When P at the Σ11 (113)[1-10] symmetric tilt grain boundary in fcc Ir (one solute atom per 0.86 nm²) is calculated with PBEsol (remark: only its sign in r2SCAN was checked against measurements), the Rice-Wang change in the work of separation per solute atom (negative if embrittling) (solute at its most stable site on either fracture surface) is -2.90 eV.

When the reaction Hf(NMe2)4 → C8H23HfN4* + H* (by C-H scission; Hf(NMe2)4 = tetrakis(dimethylamido)hafnium) at a full inhibitor layer of methoxytrimethylsilane (bound by SiMe3(OMe) → SiC4H11O* + ½ H2; 2.7 per nm²), less one molecule per cell, on bare W(110) (1.48 nm² cell) is calculated with rev-vdW-DF2//r2SCAN+rVV10 (remark: not checked against measurements), the transition-state energy (relative to the separated reactants) is -0.22 eV, the shift of the transition-state energy by the inhibitor (inhibited less uninhibited surface, each at its best site) is 2.82 eV and the reaction energy (from the separated reactants to the adsorbed products) is -1.41 eV.